{"compound": "Al2BGaP4", "space_group": "Amm2", "system": "Zn at the Al position, substituted fraction x = 1/8", "method": "OFR2", "computed max. energy gap near E_F [eV]": 0.910, "computed HOMO-LUMO gap [eV]": 0.000}
{"compound": "CdO6Zn5", "space_group": "C222", "system": "F at the O position (next to 1 Cd and 3 Zn), substituted fraction x = 1/12", "method": "hybrid DFT (HSE06)", "computed max. energy gap near E_F [eV]": 1.677, "computed HOMO-LUMO gap [eV]": 0.000}
{"compound": "Ba4GaO8Ta", "space_group": "Cmmm", "method": "PBE0", "computed max. energy gap near E_F [eV]": 5.588, "computed HOMO-LUMO gap [eV]": 5.588}
{"compound": "C-type yttrium oxide", "system": "H at the O position, substituted fraction x = 1/24", "method": "hybrid DFT (HSE06)", "computed max. energy gap near E_F [eV]": 4.136, "computed HOMO-LUMO gap [eV]": 1.403, "total spin moment per cell [μ_B]": 1, "largest on-site spin moment [μ_B]": 0.054, "lab value": "undoped Y2O3 (Ia-3): band gap 5.6 eV (approximate)"}
{"compound": "Al3As6Ga5Sb2", "space_group": "Pm", "system": "Te at the Sb position (next to 1 Al and 3 Ga), substituted fraction x = 1/4", "method": "DFT (r2SCAN)", "computed max. energy gap near E_F [eV]": 0.967, "computed HOMO-LUMO gap [eV]": 0.000}
{"compound": "Al6BGaN8", "space_group": "P-4m2", "method": "mBJ", "computed max. energy gap near E_F [eV]": 4.708, "computed HOMO-LUMO gap [eV]": 4.708}
{"compound": "O6RuSrTe", "space_group": "P312", "system": "neutral O vacancy defect, 27-atom supercell", "method": "DFT (r2SCAN)", "computed max. energy gap near E_F [eV]": 0.555, "computed HOMO-LUMO gap [eV]": 0.555}
{"compound": "MgS3TeZn3", "space_group": "P3m1", "method": "SCAN", "computed max. energy gap near E_F [eV]": 0.737, "computed HOMO-LUMO gap [eV]": 0.737}